DFT results

rSCAN gives zincblende GaP [#216] an electron band mass of 0.31 mₑ. As measured, GaP (F-43m) has an electron mass of 0.25 m_e (n-type, cyclotron mass, B along [100], pulsed-field cyclotron resonance).

r²SCAN gives NaNCO [R3m] (at 2.5 GPa) an electron band mass of 0.61 mₑ.

AM05 predicts that SnZrS₄ [#82] has an electron band mass of 0.68 mₑ.

GGA-PBE gives rock-salt NaF [Fm-3m] (-3% uniaxial strain along [110], other dimensions held) an electron band mass of 0.56 mₑ.

r2SCAN+rVV10 predicts that InSc₂N₃ [#139] (biaxially strained by +0.75% in the (001) plane) has an electron band mass of 0.34 mₑ.

GFN1-xTB (tight binding) gives TiSi₃C₄ [#115] (biaxially strained by -1% in the (001) plane) (remark: doubtful) an electron band mass of 5.03 mₑ.

GGA-PBEsol gives ordered In₀.₅Al₀.₅N [#156] an electron band mass of 0.14 mₑ.

LDA predicts that 2H-AgGaO2 [P63/mmc] has an electron band mass of 0.33 mₑ.

GGA-PBE gives zincblende SiC (under biaxial strain of +3% in the (110) plane, other dimensions fixed) an electron band mass of 0.30 mₑ. When unstrained SiC (3C, F-43m) is measured, the electron mass is 0.32 m_e (conductivity).

LDA+SOC gives ordered Mg₀.₅Zn₀.₅Se [#156] an electron band mass of 0.12 mₑ.

r²SCAN predicts that Ga₂InPAs₂ [#119] has an electron band mass of 0.06 mₑ.

r²SCAN gives Mg2SiO4 [Fd-3m] an electron band mass of 0.40 mₑ.